First-principles data

formula & space group & case & theory & remark & result \\
\hline
RuAl (ruthenium aluminide) & Pm-3m & iron on the aluminum site (Fe_Al), rich limits from the elemental reference phases or the onset of spontaneous vacancy formation, neglecting secondary compound phases & optB86b-vdW on r2SCAN geometries & not checked against measurements & E_sol(Fe), Ru-rich, μ_Fe = E_bulk(Fe) 0.08 eV; E_sol(Fe), Al-rich, μ_Fe = E_bulk(Fe) 1.34 eV \\
zinc-blende SiGe & F-43m & interstitial vanadium (V, which isn't a vacancy), an ordered alloy, net spin 4 μB at charge +1 and 3 μB at charge 0, in a metastable form at charge 0 & HSE06 hybrid DFT & a lower electronic state was found; one charge would lose its carrier to a band; the carrier changes its orbital on the way; such barriers missed their lab check, and real ones can be far lower & classical e⁻ capture barrier (CCD curve crossing, q_initial = +1) 0.04 eV \\
α-quartz SiO2 & P3221 & Mg on Si's site next to N on O's site, charge 0, spin 1/2, about C1 symmetry, nucleus: O with 2 Si at 1.62 to 1.64 Å, 2.71 Å from the atom with the most spin & HSE06 hybrid DFT & - & ¹⁷O principal hyperfine coupling constant (smallest in magnitude) -2.44 MHz; principal component of A(¹⁷O) with the second-largest magnitude -2.96 MHz; largest-magnitude principal value of the ¹⁷O hyperfine tensor -6.50 MHz; core spin-polarisation contribution to A_iso(¹⁷O) 0.63 MHz \\
isolated neutral He–Sb diatomic system & - & lowest state found, E(AB) − E(A) − E(B) & scalar-relativistic MP2 & not checked against measurements & interatomic potential energy U(r) at r = 2.4 Å 0.474 eV; interatomic potential energy U(r) at r = 2.6 Å 0.263 eV; interatomic potential energy U(r) at r = 2.8 Å 0.142 eV; interatomic potential energy U(r) at r = 3 Å 0.075 eV; interatomic potential energy U(r) at r = 3.25 Å 0.032 eV \\